reaction C$_2$H$_2$* → CHC* + H* on Si-terminated ZrSi$_2$(021) (axes c < a < b)
functional: harmonic transition-state theory on RPBE//rev-vdW-DF2
base-10 logarithm of the forward reaction rate constant in s⁻¹ at 200 °C: 4.2
base-10 logarithm of the forward reaction rate constant in s⁻¹ at 300 °C: 5.8
base-10 logarithm of the forward reaction rate constant in s⁻¹ at 400 °C: 6.9
log10 of the site-normalized backward rate constant in s⁻¹ at unit coverages, 300 °C: 7.5
log10 of the reaction probability per incident gas molecule at 300 °C: 0.0